GGA-PBE gives CoMnP [#62] an E_form of -0.66 eV per atom.